dissociation of adsorbed MoO$_2$Cl$_2$ into adsorbed MoO$_2$Cl and Cl on O-covered, Si-terminated tetragonal MoSi$_2$(112) (12.1 O nm⁻²), A = 1.24 nm² / RPBE//rev-vdW-DF2 (remark: the layer has a lower arrangement that the search missed; the saddle has no imaginary mode on a rigid slab; the surface itself rearranges; the layer rearranges into a higher form than its reference, and a lower one may exist; may include a further rebuilding of the surface; DFT didn't follow the whole path) / transition-state energy referenced to the vapor-phase reactant: 2.74 eV
reaction Rh(acac)(cod)* → Rh(cod)* + acac* on Rh(111) precovered with 10.2 H per nm², 1.57 nm² cell, acac: acetylacetonate, cod: 1,5-cyclooctadiene / r2SCAN+rVV10//rev-vdW-DF2 (remark: the same calculation in rev-vdW-DF2 missed its lab check on clean surfaces' barriers; any barrier to entering the layer is left out; DFT didn't follow the whole path; the slab's lower magnetic state isn't used) / transition-state energy referenced to the vapor-phase reactant: -2.58 eV
reaction Ru(C6H6)(chd)* → Ru(cyclo[CCHCHCHCHCH])(chd)* + H* on Ru(0001) precovered with 3.8 NH per nm², 1.59 nm² cell, chd: 1,3-cyclohexadiene / RPBE//rev-vdW-DF2 (remark: any barrier to entering the layer is left out) / transition-state energy referenced to the vapor-phase reactant: 1.38 eV
HCl* → Cl* + H* on Cl-precovered Mo(110) (8.0 Cl atoms/nm²), A = 1.12 nm² / optB88-vdW//rev-vdW-DF2 (remark: the same calculation in rev-vdW-DF2 missed its lab check on clean surfaces' barriers; the layer rearranges into a higher form than its reference, and a lower one may exist; any barrier to entering the layer is left out; the saddle is mainly another motion than the bond's breaking) / transition-state energy referenced to the vapor-phase reactant: 0.16 eV
reaction Ir(EtCp)(cod)* → Ir(cod)* + (EtCp)* on Ir(111) precovered with 1.2 (EtCp) per nm², 1.61 nm² cell, cod: 1,5-cyclooctadiene / rev-vdW-DF2 (remark: this method missed its lab check on clean surfaces' barriers; the barrier may be too high, as the path starts above the reactants' lowest state; any barrier to entering the layer is left out; the saddle is mainly another motion than the bond's breaking) / transition-state energy referenced to the vapor-phase reactant: -0.01 eV
the reaction Al(C2H5)3* → Al(C2H5)2* + C2H5* on Al/Ni-terminated NiAl(110) precovered with 5.3 C2H5 per nm², 0.94 nm² cell / r2SCAN+rVV10//rev-vdW-DF2 (remark: the same calculation in rev-vdW-DF2 missed its lab check on clean surfaces' barriers; counts from the reactant's rearranged layer; the top may be too high, as its layer is in a higher form than the reactant's) / transition-state energy referenced to the vapor-phase reactant: 0.88 eV
HCN* dissociation to CN* and H* on C54-phase TiSi$_2$(131) with mixed Si/Ti termination (indexed with a < b < c) / r2SCAN+rVV10//rev-vdW-DF2 (remark: the same calculation in rev-vdW-DF2 missed its lab check) / transition-state energy referenced to the vapor-phase reactant: -1.45 eV
dissociation of adsorbed SiHCl$_3$ into SiCl$_3$* and H* on Si-terminated CoSi$_2$(111) / RPBE//rev-vdW-DF2 / transition-state energy referenced to the vapor-phase reactant: 0.95 eV
CH$_3$CH(CH$_3$)NC(CH$_3$)NC(CH$_3$)CH$_3$* → CH$_3$CH(CH$_3$)NC(CH$_3$)NC(CH$_2$)CH$_3$* + H* on Cu(111) / RPBE//rev-vdW-DF2 / transition-state energy referenced to the vapor-phase reactant: 1.58 eV